Computed values

According to r²SCAN, LiCmP4O12 (space group C2/c) has a main component V_zz of the EFG tensor at Li of -0.134 ×10²¹ V/m², an EFG asymmetry parameter η at the Li site of 0.32, an abs(C_Q) for Li of 0.130 MHz and a highest ν_NQR(Li) of 0.066 MHz.

At the r²SCAN level, Y3Pd4Zn2 (space group #12) shows a main component V_zz of the EFG tensor at Zn of 4.60 ×10²¹ V/m², an EFG asymmetry parameter η at the Zn site of 0.66, an abs(C_Q) for Zn of 13.6 MHz and a highest ν_NQR(Zn) of 3.80 MHz.

At the r2SCAN+rVV10 level, Ag2SnSe2S (space group #36) shows a main component V_zz of the EFG tensor at S of -11.8 ×10²¹ V/m², an EFG asymmetry parameter η at the S site of 0.66, an abs(C_Q) for S of 19.8 MHz and a highest ν_NQR(S) of 10.6 MHz.

At the r²SCAN level, AgMgSe2 (space group #123) shows a main component V_zz of the EFG tensor at Ag of 0.52 ×10²¹ V/m², an EFG asymmetry parameter η at the Ag site of 0.00 and a main component V_zz of the EFG tensor at Mg of -0.04 ×10²¹ V/m².

At the r²SCAN level, Sc5TiIr6 (space group #71) shows a main component V_zz of the EFG tensor at Ti of -0.46 ×10²¹ V/m², an EFG asymmetry parameter η at the Ti site of 0.47, an abs(C_Q) for Ti of 2.73 MHz and a highest ν_NQR(Ti) of 0.572 MHz.

According to r2SCAN+rVV10, InGa3Sb4 (space group P-43m) has a main component V_zz of the EFG tensor at In of 0.00 ×10²¹ V/m², a main component V_zz of the EFG tensor at Ga of -0.67 ×10²¹ V/m², an EFG asymmetry parameter η at the Ga site of 0.00, an abs(C_Q) for Ga of 2.78 MHz, a highest ν_NQR(Ga) of 1.39 MHz and a main component V_zz of the EFG tensor at Sb of -4.22 ×10²¹ V/m².

At the r²SCAN level, Nb4CrRu3 (space group #123) shows a main component V_zz of the EFG tensor at Cr of 2.51 ×10²¹ V/m², an EFG asymmetry parameter η at the Cr site of 0.00, an abs(C_Q) for Cr of 9.11 MHz and a highest ν_NQR(Cr) of 4.55 MHz.

At the r2SCAN+rVV10 level, C12H24Br2CaN6O7 (space group #5) shows a main component V_zz of the EFG tensor at Ca of -1.49 ×10²¹ V/m², an EFG asymmetry parameter η at the Ca site of 0.11, an abs(C_Q) for Ca of 1.47 MHz, a highest ν_NQR(Ca) of 0.315 MHz, a main component V_zz of the EFG tensor at Br of 4.98 ×10²¹ V/m² and an EFG asymmetry parameter η at the Br site of 0.84.

At the r²SCAN level, Tl3MnO6 (space group #148) shows a main component V_zz of the EFG tensor at Tl of -14.9 ×10²¹ V/m² and an EFG asymmetry parameter η at the Tl site of 0.85.

At the r²SCAN level, Y2CoIn (space group #123) shows a main component V_zz of the EFG tensor at Y of 1.02 ×10²¹ V/m², an EFG asymmetry parameter η at the Y site of 0.00, a main component V_zz of the EFG tensor at Co of 2.95 ×10²¹ V/m², an EFG asymmetry parameter η at the Co site of 0.00, an abs(C_Q) for Co of 30.0 MHz and a highest ν_NQR(Co) of 6.43 MHz.

According to r2SCAN+rVV10, W2TeSe3 (space group #156) has a main component V_zz of the EFG tensor at Te of -16.0 ×10²¹ V/m² and an EFG asymmetry parameter η at the Te site of 0.00.

At the r²SCAN level, LaScNi2Si4 (space group #38) shows a main component V_zz of the EFG tensor at La of 6.61 ×10²¹ V/m², an EFG asymmetry parameter η at the La site of 0.42, an abs(C_Q) for La of 32.9 MHz, a highest ν_NQR(La) of 6.93 MHz, a main component V_zz of the EFG tensor at Sc of 0.76 ×10²¹ V/m² and an EFG asymmetry parameter η at the Sc site of 0.67.

At the r²SCAN level, CsNiH3 (space group P63/mmc) shows a main component V_zz of the EFG tensor at Cs of 9.13 ×10²¹ V/m², an EFG asymmetry parameter η at the Cs site of 0.00, an abs(C_Q) for Cs of 0.757 MHz, a highest ν_NQR(Cs) of 0.162 MHz, a main component V_zz of the EFG tensor at Ni of -2.49 ×10²¹ V/m² and an EFG asymmetry parameter η at the Ni site of 0.00.

At the r2SCAN+U level, hematite (Fe2O3) shows a main component V_zz of the EFG tensor at Fe of 2.24 ×10²¹ V/m², an EFG asymmetry parameter η at the Fe site of 0.00, a main component V_zz of the EFG tensor at O of -3.99 ×10²¹ V/m², an EFG asymmetry parameter η at the O site of 0.57, an abs(C_Q) for O of 2.47 MHz and a highest ν_NQR(O) of 0.702 MHz.

According to r²SCAN, Sc4Os7Ge6 (space group #229) has a main component V_zz of the EFG tensor at Sc of 7.13 ×10²¹ V/m², an EFG asymmetry parameter η at the Sc site of 0.00, an abs(C_Q) for Sc of 37.9 MHz, a highest ν_NQR(Sc) of 8.13 MHz, a main component V_zz of the EFG tensor at Ge of -3.13 ×10²¹ V/m² and an EFG asymmetry parameter η at the Ge site of 0.00.

According to r²SCAN, Ra3Sc2AmO9 (space group #164) has a main component V_zz of the EFG tensor at Sc of 0.85 ×10²¹ V/m², an EFG asymmetry parameter η at the Sc site of 0.32, an abs(C_Q) for Sc of 4.54 MHz and a highest ν_NQR(Sc) of 0.962 MHz.